First-principles data

Compound; Symmetry; System; Method; Remark; Result
zinc-blende GaAs; F-43m; Sn on As's site, net spin 1 μB at charge 0 and 0 μB at charge -1; r²SCAN; depends on the cell's size; "mass-weighted displacement ΔQ between the charge states (0/-1) 1.28 amu^½ Å; largest displacement of an atom between the charge states (0/-1) 0.06 Å"
4H-CSi; P6₃mc; C–C complex (Cᵢ–Cᵢ), net spin 1 μB at charge +1 and 0 μB at charge 0; DD-r²SCAN; -; "mass-weighted displacement ΔQ between the charge states (+1/0) 0.75 amu^½ Å; largest displacement of an atom between the charge states (+1/0) 0.08 Å"
cubic O₃Y₂; Ia-3; Ti substituting for Y, on the Y site with 6 O neighbours at a mean 2.28 Å, net spin 1 μB at charge +2 and 0 μB at charge +1, in a metastable form at charge +1; HSE06; -; "mass-weighted displacement ΔQ between the charge states (+2/+1) 3.59 amu^½ Å; largest displacement of an atom between the charge states (+2/+1) 0.48 Å"
baddeleyite-type HfO₂; -; N–Ta complex (N_O–Ta_Hf), on the O site with 4 Hf neighbours at a mean 2.20 Å, net spin 0 μB at charge 0 and 1 μB at charge -1; DD-r²SCAN; -; "mass-weighted displacement ΔQ between the charge states (0/-1) 1.49 amu^½ Å; largest displacement of an atom between the charge states (0/-1) 0.13 Å"
cubic GaP; -; vanadium substituting for Ga, net spin 2 μB at charge 0 and 3 μB at charge -1; r²SCAN; -; "mass-weighted displacement ΔQ between the charge states (0/-1) 1.97 amu^½ Å; largest displacement of an atom between the charge states (0/-1) 0.17 Å"
corundum (Al₂O₃); -; Ga–vacancy complex (Ga_Al–V_O), net spin 0 μB at charge +2 and 1 μB at charge +1, in a metastable form at charge +1; HSE06; one charge is never the lowest (negative U); "mass-weighted displacement ΔQ between the charge states (+2/+1) 1.96 amu^½ Å; largest displacement of an atom between the charge states (+2/+1) 0.17 Å"
wurtzite AlN; -; Mn substituting for Al, net spin 2 μB at charge +2 and 3 μB at charge +1; r²SCAN; -; "mass-weighted displacement ΔQ between the charge states (+2/+1) 1.07 amu^½ Å; largest displacement of an atom between the charge states (+2/+1) 0.12 Å"
beta-N₄Si₃; P6₃/m; C–vacancy complex (C_Si–V_N), on the N site with 3 Si neighbours at a mean 1.74 Å, net spin 0 μB at charge -1 and 1 μB at charge -2, in a metastable form at charge -1; r²SCAN; -; "mass-weighted displacement ΔQ between the charge states (-1/-2) 0.99 amu^½ Å; largest displacement of an atom between the charge states (-1/-2) 0.11 Å"
alpha-quartz O₂Si; -; Ga–Zr complex (Ga_Si–Zr_Si), net spin 1 μB at charge 0 and 0 μB at charge -1; HSE06; the pair isn't bound at some charges; "mass-weighted displacement ΔQ between the charge states (0/-1) 3.99 amu^½ Å; largest displacement of an atom between the charge states (0/-1) 0.40 Å"
antiferrodistortive O₃SrTi; -; Rh substituting for Ti, net spin 3 μB at charge +2 and 2 μB at charge +1; r²SCAN; "depends on the cell's size; may include a distortion of the host itself"; "mass-weighted displacement ΔQ between the charge states (+2/+1) 1.52 amu^½ Å; largest displacement of an atom between the charge states (+2/+1) 0.07 Å"
TeZn; F-43m; H in an interstitial position, net spin 1 μB at charge 0 and 0 μB at charge -1; DD-r²SCAN; one charge is never the lowest (negative U); "mass-weighted displacement ΔQ between the charge states (0/-1) 14.67 amu^½ Å; largest displacement of an atom between the charge states (0/-1) 2.40 Å"
diamond-cubic Ge; Fd-3m; substitutional W atom, net spin 2 μB at charge 0 and 1 μB at charge -1; DD-r²SCAN; the spin is unsure; "mass-weighted displacement ΔQ between the charge states (0/-1) 1.12 amu^½ Å; largest displacement of an atom between the charge states (0/-1) 0.05 Å"
substitutional magnesium (Mg_Ga) near the interface in an amorphous HfO₂-on-InGa₃Zn₂O₈ stack, both layers amorphous; -; 0.5 Å into the amorphous InGa3Zn2O8 from interface 2, at a site bonded to 4 O; HSE06; "one site in one model; involves a charge at which the stack's own anions bond to each other; this method missed its lab check; includes rebonding"; mass-weighted displacement ΔQ between the charge states (+1/-1) 14.7 amu^½ Å
interstitial O near the Ge(001)/HfO₂ interface; -; 1.1 Å into the Ge from interface 1, the upper (001) face of Ge against HfO2, bonded to 2 Ge at charge +2, bonded to 1 Ge + 1 Hf at charge -2; HSE06; "one site in one model; one charge is only metastable; includes a wider rearrangement of the stack; its rebonding leaves an atom further out short of a bond; not converged with the cell's size; its depth differs with its charge; this method missed its lab check; includes rebonding"; mass-weighted displacement ΔQ between the charge states (0/-1) 18.2 amu^½ Å
substitutional nitrogen (N_O) near the interface in an amorphous Al₂O₃-on-InGaZnO₄ stack, both layers amorphous; -; 2.6 Å into the amorphous Al2O3 from interface 2, at a site bonded to 2 Al; HSE06; "one site in one model; one charge is only metastable; includes a wider rearrangement of the stack; not converged with the cell's size; an unsure charge correction; its depth differs with its charge; this method missed its lab check; includes rebonding"; mass-weighted displacement ΔQ between the charge states (+4/+3) 24.5 amu^½ Å
bixbyite In₂O₃; -; H–O complex (Hᵢ–Oᵢ), net spin 1 μB at charge +2 and 0 μB at charge +1, in a metastable form at charge +1; HSE06; the pair isn't bound at some charges; "mass-weighted displacement ΔQ between the charge states (+2/+1) 2.89 amu^½ Å; largest displacement of an atom between the charge states (+2/+1) 0.30 Å"